According to r²SCAN+rVV10, GaN in the flat-layer P6_3/mmc-type hexagonal structure (planarity imposed), 16.7% of cation sites occupied by B (in-plane lattice fixed to that of wurtzite (0001) at +3% biaxial strain, one Ga₄₀B₈N₄₈ special quasirandom structure) (remark: not checked against measurements) has an energy relative to the wz film of 364.1 meV per formula unit.

According to rev-vdW-DF2//r²SCAN+rVV10, the reaction [C2H2N3]* + Ru(tmm)(CO)3 → [C2H2N3]Ru(tmm)(CO)2* + CO (Ru(tmm)(CO)3 = tricarbonyl(trimethylenemethane)ruthenium) at a full inhibitor layer of 1,2,4-triazole (bound by triazole + OH* → C2H2N3* + H2O; 3.4 per nm²), less one molecule per cell, on a-SiO₂ slab with 4.1 surface OH per nm² (lateral cell area: 1.45 nm²) (remark: not checked against measurements; one patch of a glass that a learned potential made; the slab has a lower form) has a ΔE, separated reactants → adsorbed products of 0.43 eV and a reaction energy between isolated reactants and isolated products of 0.62 eV.